{"compound": "amorphous HfO2 surface with OH at an areal density of 6.7 nm⁻²", "system": "C atom (bonded to O and 3 C) of intact adsorbed tBuOH, θ = 0.84 nm⁻²", "method": "HSE06 ΔSCF on r²SCAN+rVV10 geometries", "remark": "its lab check passed, but had no case like this; one small patch, and a learned potential made the glass", "C 1s binding energy (referenced to the vacuum level of the adsorbate-free surface, calibrated to one measured line) [eV]": 292.00}